Calculated properties

Compound & System & Theory & Remark & In 1s binding energy shift without final-state effects, relative to the In average in the defect-free film [eV] & ΔEB(In 1s, initial state) with respect to the same site in the defect-free cell [eV] \\
\hline
glassy InGaZnO₄ & In atom (with a share of the trapped electrons; neighbours O at 2.13, 2.16 and 2.18 Å; nearest metal In at 2.80 Å; 3.43 Å from the defect) at interstitial H (charge -1; as a hydroxyl; nearest metals Zn at 2.2 Å, Ga at 2.4 Å, Ga at 2.6 Å, In at 2.7 Å and Ga at 3.1 Å) & DFT-r2SCAN & not checked against measurements; a learned potential made the glass; the structure isn't a minimum in HSE06; metals trap two of the electrons, and in HSE06 such forms are almost never as stable as charge +1; includes a lasting rearrangement of the glass; without the cell's charged background, about 0.2 eV higher per unit of positive charge; with the core hole its sign may differ & 0.60 & 0.34 \\